Simulation summary

Ag2ScInO4 (P-3m1), indium on the silver site; r²SCAN with HSE06 band edges (remark: further charges may be stable); unpaired electrons (charge +2) 0.00; unpaired electrons (charge +1) 1; unpaired electrons (charge 0) 0.00